First-principles data

| Compound | Space group | System | Method | Remark | Result | experiment |
|---|---|---|---|---|---|---|
| Pb2Sn4S3Se3 | Pm | Cl_{Se} defect (site 1 of 3), 1 of 6 replaced | GGA-PBEsol | - | theoretical HOMO-LUMO energy gap ΔEHL 0.000 eV | - |
| L12 Fe3Ni(111) slab | - | thickness t = 8.3 Å | WC | doubtful: it includes the strain energy of another functional's geometry | γ_surf 2.4 J m-2 | - |
| GaAlN2 | P3m1 | neutral Al vacancy (site 3 of 3), 48-atom cell, from the pure elements | GGA-PBE | doubtful | formation energy E_f 8.9 eV | - |
| MnFe2Ni2 | I4mm | - | MACE-MPA-0 (machine-learned potential) | - | Hill-averaged shear modulus GH 74.18 GPa; VRH Young's modulus 186.8 GPa; elastic constant C11 277.8 GPa; elastic constant C12 34.37 GPa; elastic constant C13 88.06 GPa; elastic constant C33 190.4 GPa | - |
| Zr (zirconium) | - | (10-10) slab, thickness ~11 Å, Ti replacing the outermost Zr atoms | GGA-PBE | - | magnetic moment per atom 0.3 μ_B/atom | - |
| Pd2GeSi(010) slab | Pmc2_1 | thickness t = 12.3 Å | GGA-PBE | doubtful: it includes the strain energy of another functional's geometry | γ_surf 1.4 J m-2 | - |
| MgRuN2(11-20) slab | R3m | thickness t = 8.2 Å | GGA-PBEsol | doubtful: it includes the strain energy of another functional's geometry | γ_surf 0.7 J m-2 | - |
| Mg3Al2O6 | R3m | Ag substituting for Mg (site 2 of 3), 1 in 12 | GGA-PBE | doubtful: it includes the strain energy of another functional's geometry | substitutional energy 6.4 eV | - |
| CoNi(110) slab | P4/mmm | thickness t = 5.2 Å | GGA-PBEsol | - | ⟨dNN⟩ 2.413 Å; z_max − z_min of the slab's atomic positions 3.395 Å; minimum interatomic distance 2.409 Å | - |
| ZrTiPt2Sn2 | R3m | neutral Pt-on-Zr antisite, 24-atom cell, from the pure elements | GGA-PBEsol | doubtful: it includes the strain energy of another functional's geometry | formation energy E_f 4.1 eV | - |
| PbFe2S3 | Cmcm | - | GGA-PBE | - | E_form -0.3 eV/atom | - |
| Ba3SrSn4O8 | P1 | - | SevenNet-l3i5+D3(BJ) (machine-learned potential) | - | transverse sound velocity vt of the polycrystalline aggregate 1.950 km s⁻¹; Debye temperature ΘD from the average sound velocity 241.8 K | - |
| GeSnO4 | Pmn2_1 | - | HSE06@PBE | - | theoretical largest Eg near the Fermi energy 2.832 eV; theoretical HOMO-LUMO energy gap ΔEHL 2.832 eV | - |
| CaZrO3 (calcium zirconium oxide) | I4/mcm | - | r²SCAN | - | cell length a 5.662 Å; lattice parameter c 8.249 Å; crystal density 4.504 g/cm3; ⟨dNN⟩ 2.160 Å; mean separation ⟨d⟩ between calcium and its 12 closest neighbors 2.882 Å | CaZrO3 (perovskite type, Pnma): density 4.621 g/cm³ (X-ray cell volume) |
| Sn3S5Se | P3m1 | - | WC | - | theoretical largest Eg near the Fermi energy 0.692 eV; theoretical HOMO-LUMO energy gap ΔEHL 0.692 eV | - |
| ZnGeN2 (zinc germanium nitride) | R-3m | V_{Ge} (q = 0) defect, 28-atom supercell | WC | doubtful: the moment doesn't fit the electron count, so bands are partly filled on this k-mesh | total spin magnetic moment of the cell 1.215 Bohr magnetons; maximum spin magnetic moment on a single atom 0.077 Bohr magnetons | - |
| Ba2ZrNbO6 | Fm-3m | - | r²SCAN | doubtful | D(E) averaged from about 0.4 eV below to about 0.4 eV above EF 0.216 states/eV per atom | - |
| HfPtSi2 | Pmc21 | (010) surface, 13.6 Å film | GGA-PBE | - | E_vac − EF 3.4 eV | - |
| CoAl2(001) slab | I4/mmm | thickness t = 4.1 Å | WC | doubtful: it includes the strain energy of another functional's geometry | γ_surf 1.6 J m-2 | - |
| ScSiGeNbTe8 | Cm | - | PET-OMAD-S (machine-learned potential) | - | mean atomic volume 27 Å³ per atom | - |
| SnGeSiN4 | P2_1/m | - | PBE+D3(BJ) | doubtful: it includes the strain energy of another functional's geometry | E_form -0.3 eV/atom | - |
| CoNiCu | P3m1 | - | GGA-PBEsol | - | cell length a 2.463 Å; lattice parameter c 6.101 Å; crystal density 9.389 g/cm3; ⟨dNN⟩ 2.434 Å; minimum interatomic distance 2.420 Å | - |
| Al4P3As | P-4m2 | V_{P} (q = 0) defect (site 2 of 2), 32-atom supercell at +1.5% (001) epitaxial strain | HSE03 | - | theoretical HOMO-LUMO energy gap ΔEHL 0.000 eV; maximum spin magnetic moment on a single atom 0.051 Bohr magnetons | - |
| vacancy-ordered double perovskite cesium tin(IV) chloride(111) slab | - | thickness t = 11.9 Å | r²SCAN | - | E_vac − E_VBM 7.1 eV | - |